Simulation summary

When Si (Fd-3m) is measured, the shear modulus is 64.1 GPa, the Young's modulus is 179 GPa, the C11 is 165.7 GPa (single crystal, 298 K, adiabatic), the C12 is 63.93 GPa (diamond, 293 K), the C44 is 79.5 GPa (cubic, single crystal, 298 K, picosecond acoustics) and the Poisson's ratio is 0.279. At the DFT-PBEsol level, diamond cubic silicon (No. 227) shows a shear modulus (Hill average) of 61.21 GPa, a Young's modulus (Hill average) of 150.8 GPa, an elastic constant C11 of 156.2 GPa, an elastic constant C12 of 62.34 GPa, an elastic constant C44 of 73.15 GPa and a Poisson's ratio (Hill average) of 0.232. According to DFT (LDA), HfZrO4 (P21/m) has a computed smallest direct gap of 4.143 eV.